| formula | space group | system | functional | remark | result |
|---|---|---|---|---|---|
| ZnTa2O6 | Imm2 | holes in the valence band | r2SCAN+SOC | - | S (600 K, doping 1e+18 cm⁻³) 737 μV K⁻¹; S (600 K, doping 1e+19 cm⁻³) 539 μV K⁻¹; S (600 K, doping 1e+20 cm⁻³) 342 μV K⁻¹; S (600 K, doping 1e+21 cm⁻³) 152 μV K⁻¹ |
| AgBiIn4S8 | R3m | electron carriers | HSE06+SOC | - | S (600 K, doping 1e+18 cm⁻³) -369 μV K⁻¹; S (600 K, doping 1e+19 cm⁻³) -185 μV K⁻¹; S (600 K, doping 1e+20 cm⁻³) -56 μV K⁻¹ |
| CaPtO3 | Cmcm | holes | r2SCAN+SOC | - | S (600 K, doping 1e+18 cm⁻³) 826 μV K⁻¹; S (600 K, doping 1e+19 cm⁻³) 628 μV K⁻¹; S (600 K, doping 1e+20 cm⁻³) 429 μV K⁻¹; S (600 K, doping 1e+21 cm⁻³) 230 μV K⁻¹ |
| ordered Mg0.25Cd0.75O | Cmmm | holes in the valence band | r2SCAN+SOC | The undoped crystal's own electrons and holes change the coefficient by 10 μV/K or more up to 10¹⁸ per cm³ at 600 K and up to 10¹⁹ at 900 K, and the second set's often at heavier doping and lower temperature too. Those values, of which some even have their sign reversed, hang on the gap, and on giving electrons and holes the same relaxation time. r2SCAN usually makes a gap too narrow. HSE06 gives these bands a gap of 1.33 eV | S (600 K, doping 1e+18 cm⁻³) 313 μV K⁻¹; S (600 K, doping 1e+19 cm⁻³) 569 μV K⁻¹; S (600 K, doping 1e+20 cm⁻³) 382 μV K⁻¹; S (600 K, doping 1e+21 cm⁻³) 192 μV K⁻¹ |
| CsGa3 | I-4m2 | holes | r2SCAN+SOC | The undoped crystal's own electrons and holes change the coefficient by 10 μV/K or more up to 10¹⁹ per cm³ at 600 K and up to 10²⁰ at 900 K, and the second set's often at heavier doping and lower temperature too. Those values hang on the gap, and on giving electrons and holes the same relaxation time. r2SCAN usually makes a gap too narrow. HSE06 gives these bands a gap of 0.43 eV | S (600 K, doping 1e+18 cm⁻³) 94 μV K⁻¹; S (600 K, doping 1e+19 cm⁻³) 318 μV K⁻¹; S (600 K, doping 1e+20 cm⁻³) 250 μV K⁻¹; S (600 K, doping 1e+21 cm⁻³) 81 μV K⁻¹ |
| Cs2Mg(H2P2O7)2·2H2O | P-1 | holes in the valence band | r2SCAN+SOC | The holes are so heavy that they may hop rather than move in bands, which the calculation assumes | S (600 K, doping 1e+18 cm⁻³) 808 μV K⁻¹; S (600 K, doping 1e+19 cm⁻³) 610 μV K⁻¹; S (600 K, doping 1e+20 cm⁻³) 411 μV K⁻¹; S (600 K, doping 1e+21 cm⁻³) 209 μV K⁻¹ |
| Sr3Sc2TeO9 | P-3m1 | electron carriers | HSE06+SOC | - | S (600 K, doping 1e+18 cm⁻³) -601 μV K⁻¹; S (600 K, doping 1e+19 cm⁻³) -406 μV K⁻¹; S (600 K, doping 1e+20 cm⁻³) -233 μV K⁻¹; S (600 K, doping 1e+21 cm⁻³) -122 μV K⁻¹ |
| In2Te3 | I41md | electron carriers | r2SCAN+SOC | - | S (600 K, doping 1e+18 cm⁻³) -610 μV K⁻¹; S (600 K, doping 1e+19 cm⁻³) -413 μV K⁻¹; S (600 K, doping 1e+20 cm⁻³) -224 μV K⁻¹; S (600 K, doping 1e+21 cm⁻³) -72 μV K⁻¹ |